First-principles data

With r2SCAN+rVV10, we obtain for trigonal Hf2N2S(0001) on t-ZrO2(101) a work of separation W_sep of 3.11 J m-2, a shortest film–substrate distance of 2.03 angstrom and a potential step due to the interface dipole of -0.0412 eV.
Calculations on Fm-3m ThSe(100) on P63/mmc Hf2S(0001) with r2SCAN+rVV10 yield a work of separation W_sep of 2.20 J m-2, a shortest film–substrate distance of 2.70 angstrom and a ΔΦ (ThSe relative to Hf2S) of -3.30 eV.
Calculations on Pnnm In4Se3(100) on C2/m PaOBr3(10-1) with r2SCAN+rVV10 with HSE06 band edges yield a valence band offset of In4Se3 with respect to PaOBr3 of 2.19 eV and a conduction band offset of In4Se3 with respect to PaOBr3 of 0.0111 eV.
With r2SCAN+rVV10, we obtain for P63/mmc Ta4AlC3(0001) on F-43m GaP(100), fit 2 a shortest film–substrate distance of 2.49 angstrom and a potential step due to the interface dipole of -0.544 eV.
Calculations on I41/a BaWO4(001) on I4/mmm Sr2TiO4(001) with r2SCAN+rVV10 yield a work of separation W_sep of 0.911 J m-2, a shortest film–substrate distance of 2.49 angstrom and a potential step due to the interface dipole of 1.47 eV.
Calculations on hexagonal Zr(0001) on cubic SiGe(110) with r2SCAN+rVV10 yield a shortest film–substrate distance of 2.64 angstrom and a potential step due to the interface dipole of -0.383 eV.
Calculations on an orthorhombic IrSi(101) contact to monoclinic B4C(010) with r2SCAN+rVV10 with HSE06 band edges (remark: this method failed a lab check: a barrier's change between two metals on one substrate) yield a Schottky barrier Φn of 2.06 eV and a Schottky barrier Φp of 1.72 eV.
Calculations on P63/mmc Co(0001) on R-3m PtCoO2(0001) with r2SCAN+rVV10 yield a work of separation W_sep of 5.75 J m-2, a shortest film–substrate distance of 2.39 angstrom and a ΔΦ (Co relative to PtCoO2) of -0.0839 eV.